DFT results

DFT-PBEsol gives Ga3AlN4 [Cm] (+2.4% uniaxial strain along [001], other dimensions held) an average nearest-neighbour interatomic distance of 1.935 angstrom, a minimum distance from N to its nearest neighbors of 1.915 angstrom and a longest N–neighbour distance in the first coordination sphere of 1.979 angstrom.
DFT-PBE predicts that a 2D sheet of WSSe (+2% in-plane biaxial strain) has an average nearest-neighbour interatomic distance of 2.479 angstrom, a distance between the outermost atomic planes of 3.206 angstrom, a minimum distance from W to its nearest neighbors of 2.442 angstrom and a longest W–neighbour distance in the first coordination sphere of 2.554 angstrom.
DFT-PBE gives NbTaLi<sub>2</sub>O<sub>6</sub> [R-3] (strained +3% in shear between [11-20] and [1-100]) an average nearest-neighbour interatomic distance of 1.992 angstrom, a minimum distance from Li to its nearest neighbors of 1.999 angstrom and a longest Li–neighbour distance in the first coordination sphere of 2.030 angstrom.
DFT-PBE predicts that Mn3SnN [R-3m] (+1.5% biaxial strain in the (0001) plane, other dimensions held) has an average nearest-neighbour interatomic distance of 2.175 angstrom, a minimum distance from Sn to its nearest neighbors of 2.823 angstrom and a longest Sn–neighbour distance in the first coordination sphere of 2.869 angstrom.
DFT-PBEsol gives ZnCdMg<sub>2</sub>O<sub>4</sub> [P3m1] (strained +6.75% in shear between [1-100] and [0001]) an average nearest-neighbour interatomic distance of 1.993 angstrom, a minimum distance from Mg to its nearest neighbors of 1.964 angstrom and a longest Mg–neighbour distance in the first coordination sphere of 2.003 angstrom.
DFT-PBE predicts that Zr2VRu3Si3 [Amm2] (+2.4% biaxial strain in the (001) plane, other dimensions held) has an average nearest-neighbour interatomic distance of 2.563 angstrom, a minimum distance from Ru to its nearest neighbors of 2.447 angstrom and a longest Ru–neighbour distance in the first coordination sphere of 3.092 angstrom.
DFT (r2SCAN) gives Al<sub>4</sub>Ba [I4/mmm] (+4.5% biaxial (001) strain at constant perpendicular cell length) an average nearest-neighbour interatomic distance of 2.944 angstrom, a minimum distance from Ba to its nearest neighbors of 3.643 angstrom and a longest Ba–neighbour distance in the first coordination sphere of 3.699 angstrom.
DFT-PBEsol gives a 2D sheet of Zr<sub>3</sub>Cl<sub>4</sub>F<sub>2</sub> (uniaxial strain of +0.75% in the sheet plane, transverse to the shortest primitive vector) an average nearest-neighbour interatomic distance of 2.390 angstrom, a distance between the outermost atomic planes of 3.556 angstrom, a minimum distance from Cl to its nearest neighbors of 2.574 angstrom, a longest Cl–neighbour distance in the first coordination sphere of 2.587 angstrom and a transverse in-plane strain ε<sub>trans</sub> of -0.141 %.
DFT-PBEsol predicts that AgAu [Pm] (strained +0.75% in shear between [010] and [001]) has an average nearest-neighbour interatomic distance of 2.848 angstrom, a minimum distance from Ag to its nearest neighbors of 2.843 angstrom and a longest Ag–neighbour distance in the first coordination sphere of 2.917 angstrom.
DFT-PBEsol predicts that cobalt aluminide [P2<sub>1</sub>3] (+4.5% biaxial (111) strain at constant perpendicular cell length) has an average nearest-neighbour interatomic distance of 2.425 angstrom, a minimum distance from Al to its nearest neighbors of 2.393 angstrom and a longest Al–neighbour distance in the first coordination sphere of 2.953 angstrom.
DFT-PBEsol predicts that PbHgSe<sub>2</sub> [P4/mmm] (in the unit cell of HgPbS<sub>2</sub>) has an average nearest-neighbour interatomic distance of 2.832 angstrom and a mean bond length between the Se site and its 6 nearest neighbours of 2.842 angstrom.
DFT-PBE predicts that hexagonal-diamond germanium [P6<sub>3</sub>/mmc] (strained +2.4% in shear between [11-20] and [0001]) has an average nearest-neighbour interatomic distance of 2.486 angstrom, a minimum distance from Ge to its nearest neighbors of 2.486 angstrom and a longest Ge–neighbour distance in the first coordination sphere of 2.508 angstrom.
DFT-PBE gives CuCo3 [P-6m2] (+3.38% shear strain between [1-100] and [0001]) an average nearest-neighbour interatomic distance of 2.452 angstrom, a minimum distance from Cu to its nearest neighbors of 2.499 angstrom and a longest Cu–neighbour distance in the first coordination sphere of 2.634 angstrom.
DFT-PBE predicts that ZrTaCN [P3m1] (-1.5% biaxial strain in the (0001) plane, other dimensions held) has an average nearest-neighbour interatomic distance of 2.222 angstrom, a minimum distance from Zr to its nearest neighbors of 2.266 angstrom and a longest Zr–neighbour distance in the first coordination sphere of 2.308 angstrom.
DFT-PBEsol gives Al<sub>3</sub>GaEu [I-4m2] (+2% biaxial (001) strain at constant perpendicular cell length) an average nearest-neighbour interatomic distance of 2.743 angstrom, a minimum distance from Al to its nearest neighbors of 2.539 angstrom and a longest Al–neighbour distance in the first coordination sphere of 2.640 angstrom.
DFT-PBEsol gives AlGa<sub>7</sub>P<sub>3</sub>As<sub>5</sub> [Pm] (+2% biaxial (001) strain at constant perpendicular cell length) an average nearest-neighbour interatomic distance of 2.418 angstrom, a minimum distance from Al to its nearest neighbors of 2.380 angstrom and a longest Al–neighbour distance in the first coordination sphere of 2.476 angstrom.
rev-vdW-DF2 predicts that GeBi4Te7 [P-3m1] (+3.6% uniaxial strain along [11-20], other dimensions held) has an average nearest-neighbour interatomic distance of 3.084 angstrom, a minimum distance from Te to its nearest neighbors of 3.027 angstrom and a longest Te–neighbour distance in the first coordination sphere of 3.315 angstrom.
DFT-PBEsol gives SnAuAg<sub>2</sub> [Pm] (in the unit cell of Ag<sub>2</sub>CuSn) an average nearest-neighbour interatomic distance of 2.829 angstrom and a mean bond length between the Au site and its 12 nearest neighbours of 2.880 angstrom.
DFT-PBEsol gives ordered Ge<sub>0.25</sub>Si<sub>0.75</sub>O<sub>2</sub> [P-4] (under uniaxial strain of +3% in the [100] direction, other dimensions fixed) an average nearest-neighbour interatomic distance of 1.635 angstrom, a minimum distance from Ge to its nearest neighbors of 1.734 angstrom and a longest Ge–neighbour distance in the first coordination sphere of 1.738 angstrom.
DFT-PBEsol gives cubic BaTiO3 [Pm-3m] (-4.5% biaxial strain in the (110) plane, other dimensions held) an average nearest-neighbour interatomic distance of 2.072 angstrom, a minimum distance from Ti to its nearest neighbors of 1.896 angstrom and a longest Ti–neighbour distance in the first coordination sphere of 1.942 angstrom.
DFT (r2SCAN) gives W<sub>3</sub>Ti<sub>2</sub>HfN<sub>6</sub> [P3m1] (+2% biaxial (0001) strain at constant perpendicular cell length) an average nearest-neighbour interatomic distance of 2.201 angstrom, a minimum distance from W to its nearest neighbors of 2.220 angstrom and a longest W–neighbour distance in the first coordination sphere of 2.232 angstrom.
DFT-PBE gives Rb<sub>2</sub>Mg<sub>2</sub>SbBi [P4mm] (in the unit cell of K<sub>2</sub>Mg<sub>2</sub>SbBi) an average nearest-neighbour interatomic distance of 3.196 angstrom and a mean bond length between the Rb site and its 9 nearest neighbours of 3.774 angstrom.
DFT-PBEsol gives Pb2ZrSnO6 [P4/mmm] (on the lattice of Pb2TiSnO6) an average nearest-neighbour interatomic distance of 2.153 angstrom and a mean bond length between the Zr site and its 6 nearest neighbours of 2.007 angstrom.
DFT (r2SCAN) gives NbTaAsP [Imm2] (under uniaxial strain of +1.6% in the [010] direction, other dimensions fixed) an average nearest-neighbour interatomic distance of 2.568 angstrom, a minimum distance from Ta to its nearest neighbors of 2.579 angstrom and a longest Ta–neighbour distance in the first coordination sphere of 2.633 angstrom.
DFT-PBEsol predicts that Zn2GaSc3O8 [R-3m] (on the lattice of Zn2GaAl3O8) has an average nearest-neighbour interatomic distance of 1.895 angstrom and a mean bond length between the Sc site and its 6 nearest neighbours of 2.003 angstrom.
DFT-PBEsol predicts that AlYLa<sub>2</sub>O<sub>6</sub> [P4/mmm] (in the unit cell of La<sub>2</sub>ScAlO<sub>6</sub>) has an average nearest-neighbour interatomic distance of 2.045 angstrom and a mean bond length between the Y site and its 6 nearest neighbours of 2.014 angstrom.
DFT-PBE gives TaHfC<sub>2</sub> [R-3m] (-1.5% biaxial (0001) strain at constant perpendicular cell length) an average nearest-neighbour interatomic distance of 2.245 angstrom, a minimum distance from Hf to its nearest neighbors of 2.272 angstrom and a longest Hf–neighbour distance in the first coordination sphere of 2.294 angstrom.
DFT-PBE gives an ultrathin sheet of Sb2SSeTe (+1.5% in-plane biaxial strain) an average nearest-neighbour interatomic distance of 2.892 angstrom, a distance between the outermost atomic planes of 6.778 angstrom, a minimum distance from Te to its nearest neighbors of 2.995 angstrom and a longest Te–neighbour distance in the first coordination sphere of 2.995 angstrom.
DFT-PBE predicts that FePt [R-3m] (strained +4.5% in shear between [0001] and [1-100]) has an average nearest-neighbour interatomic distance of 2.669 angstrom, a minimum distance from Fe to its nearest neighbors of 2.669 angstrom and a longest Fe–neighbour distance in the first coordination sphere of 2.756 angstrom.
r²SCAN+D3(BJ) predicts that bismuth diselenide [C2/m] (in the unit cell of BiS<sub>2</sub>) has an average nearest-neighbour interatomic distance of 2.625 angstrom and an average distance from the Se site to its first coordination shell of 2.700 angstrom.
PBE+D3(BJ) gives PtLiSb3 [I4mm] (on the lattice of PtZnSb3) (remark: doubtful) an average nearest-neighbour interatomic distance of 2.795 angstrom.
DFT (r2SCAN) predicts that MoZr2TiSi8 [Amm2] (on the lattice of HfZr2TiSi8) has an average nearest-neighbour interatomic distance of 2.551 angstrom and a mean bond length between the Mo site and its 10 nearest neighbours of 2.708 angstrom.